| crystal | system | method | remark | equilibrium charge state over the entire bandgap of amorphous InGa3Zn2O8 [e] |
|---|---|---|---|---|
| near-interface oxygen vacancy in a-Al2O3/a-InGa3Zn2O8 | 2.6 Å into the amorphous InGa3Zn2O8 from interface 1, at a site bonded to 1 Ga + 2 Zn | r2SCAN | one site in one model; shallow levels aren't counted; includes a wider rearrangement of the stack; a lower structure may be missing | 2 |